Calculated properties

Crystal, Case, Theory, Remark, Soft-mode frequency (E ∥ a) [cm-1], Frequency of the b-polarised soft phonon [cm-1], ω_soft (E ∥ c) [cm-1], Proportion of the ionic dielectric response along a arising from the soft phonon, Proportion of the ionic dielectric response along b arising from the soft phonon, "Soft-mode fraction of the ionic dielectric tensor component ε_ion,cc"
perovskite BaTiO₃ with 2 substitutional Y_Ba and 1 V_Ba in 8 formula units, "lowest-energy config. found, stress = 0, SG P4mm, pseudocubic a ≤ b ≤ c", DFT-LDA, "the same calculation in r2SCAN+rVV10 missed its lab check; functionals give different forms of the perovskite cell; the cell is polar, so this may be a frozen ferroelectric's response", 192, 192, 185, 0.22, 0.22, 0.17